Computed values

| Compound | Symmetry | System | Method | Remark | Result |
|---|---|---|---|---|---|
| beta-Ga$_2$O$_3$ | - | complex of hydrogen at an interstitial site and indium on the gallium site | r2SCAN | - | E$_b$ for In$_{\mathrm{Ga}}^{×}$ + H$_{\mathrm{i}}^{•}$ -> (In$_{\mathrm{Ga}}$–H$_{\mathrm{i}}$)$^{•}$ (positive if bound) 0.05 eV |
| cubic In$_2$O$_3$ | - | complex of hydrogen at an interstitial site and silicon on the indium site | PBE0 | - | E$_b$ for Si$_{\mathrm{In}}^{•}$ + H$_{\mathrm{i}}^{•}$ -> (Si$_{\mathrm{In}}$–H$_{\mathrm{i}}$)$^{••}$ (positive if bound) 0.31 eV |
| zinc-blende ZnS | F-43m | Al on Zn's site next to a vacancy of Zn | HSE06 | - | E$_b$ for Fermi level in the middle of the gap (positive if bound) 0.98 eV; E$_b$ for Fermi level at the conduction band minimum (positive if bound) 0.98 eV; E$_b$ for neutral defects (positive if bound) 3.03 eV |
| AlN | - | complex of yttrium on the aluminum site and sulfur on the nitrogen site | r2SCAN | - | E$_b$ for S$_{\mathrm{N}}^{•}$ + Y$_{\mathrm{Al}}^{×}$ -> (S$_{\mathrm{N}}$–Y$_{\mathrm{Al}}$)$^{•}$ (positive if bound) -0.33 eV; E$_b$ for S$_{\mathrm{N}}^{×}$ + Y$_{\mathrm{Al}}^{×}$ -> (S$_{\mathrm{N}}$–Y$_{\mathrm{Al}}$)$^{×}$ (positive if bound) -0.15 eV |
| InGaZnO$_4$ | P2/m | complex of a zinc monovacancy and nitrogen on the oxygen site, ordered alloy phase | r2SCAN | N_O–v_Zn(+2) can rearrange into a lower defect; the host may rearrange around N_O–v_Zn(+2); N_O–v_Zn can rearrange into a lower defect; N_O(+4) may not be converged | E$_b$ for N$_{\mathrm{O}}^{••••}$ + V$_{\mathrm{Zn}}$′′ -> (N$_{\mathrm{O}}$–V$_{\mathrm{Zn}}$)$^{••}$ (positive if bound) 4.68 eV |
| 4H-SiC | P6$_3$mc | complex of antisite silicon on the carbon sublattice and arsenic on the silicon site | HSE06 | As_Si–Si_C can rearrange into a lower defect | E$_b$ for As$_{\mathrm{Si}}^{•}$ + Si$_{\mathrm{C}}^{×}$ + 2 e⁻ -> (As$_{\mathrm{Si}}$–Si$_{\mathrm{C}}$)′ (positive if bound) 0.69 eV |
| C | Fd$\bar{3}$m | complex of substitutional tin and substitutional arsenic | HSE06 | As_C–Sn_C(+1) may not be converged | E$_b$ for As$_{\mathrm{C}}^{•}$ + Sn$_{\mathrm{C}}^{×}$ -> (As$_{\mathrm{C}}$–Sn$_{\mathrm{C}}$)$^{•}$ (positive if bound) -2.90 eV |
| m-ZrO$_2$ | - | complex of an oxygen monovacancy and chlorine on the oxygen site | r2SCAN | - | E$_b$ for Cl$_{\mathrm{O}}^{•}$ + V$_{\mathrm{O}}^{••}$ -> (Cl$_{\mathrm{O}}$–V$_{\mathrm{O}}$)$^{•••}$ (positive if bound) 0.44 eV; E$_b$ for Cl$_{\mathrm{O}}^{•}$ + V$_{\mathrm{O}}^{•}$ -> (Cl$_{\mathrm{O}}$–V$_{\mathrm{O}}$)$^{••}$ (positive if bound) 0.29 eV; E$_b$ for Cl$_{\mathrm{O}}^{•}$ + V$_{\mathrm{O}}^{×}$ -> (Cl$_{\mathrm{O}}$–V$_{\mathrm{O}}$)$^{•}$ (positive if bound) 0.25 eV; E$_b$ for Cl$_{\mathrm{O}}^{×}$ + V$_{\mathrm{O}}^{×}$ -> (Cl$_{\mathrm{O}}$–V$_{\mathrm{O}}$)$^{×}$ (positive if bound) 0.37 eV; E$_b$ for Cl$_{\mathrm{O}}^{×}$ + V$_{\mathrm{O}}$′ -> (Cl$_{\mathrm{O}}$–V$_{\mathrm{O}}$)′ (positive if bound) 0.33 eV; E$_b$ for Cl$_{\mathrm{O}}$′ + V$_{\mathrm{O}}$′ -> (Cl$_{\mathrm{O}}$–V$_{\mathrm{O}}$)′′ (positive if bound) 0.24 eV |